Simulation summary

Calculations on Pd12Al3Bi (P4/mmm) with r2SCAN meta-GGA yield a n(Pd 4d) per atom summed over filled states of 9.3, a Pd 4d-band center vs. EF (occupied states) of -2.81 eV, a n(Al 3p) per atom summed over filled states of 1.9, an Al 3p-band center vs. EF (occupied states) of -3.91 eV, a n(Bi 6s) per atom summed over filled states of 1.7 and a Bi 6s-band center vs. EF (occupied states) of -11.22 eV.
With r2SCAN meta-GGA, we obtain for MgPt3 (Cmmm) a n(Pt 5d) per atom summed over filled states of 9.1 and a Pt 5d-band center vs. EF (occupied states) of -3.40 eV.
With r2SCAN meta-GGA, we obtain for Sc4CoPt2 (R-3m) a n(Sc 3d) per atom summed over filled states of 1.8, a Sc 3d-band center vs. EF (occupied states) of -2.20 eV, a n(Co 3d) per atom summed over filled states of 7.9, a Co 3d-band center vs. EF (occupied states) of -1.80 eV, a n(Pt 5d) per atom summed over filled states of 8.9 and a Pt 5d-band center vs. EF (occupied states) of -4.07 eV.
Calculations on Ag3ZnGa2 (Pmmn) with r2SCAN meta-GGA yield a n(Ga 4p) per atom summed over filled states of 2.5 and a Ga 4p-band center vs. EF (occupied states) of -3.84 eV.